Simulation summary

ZnInSiN3 (Cc), (001)-plane biaxial strain: -1.2%
functional: r2SCAN meta-GGA
volume per atom: 11.7 Å3/atom

AlGaO3 (R-3c)
functional: GGA-PBE
electron effective mass m*: 0.30 m_0

ordered Sn0.5Ge1.5SiN4 (Pm), -1.5% uniaxial strain parallel to [100]
functional: GGA-PBEsol
remark: doubtful
direction-averaged hole mass m_h (harmonic mean): 1.603 m_0

ordered Sn0.25Ge0.75Te (Cm)
functional: SevenNet-l3i5 (machine-learned potential)
volume per atom: 29.7 Å3/atom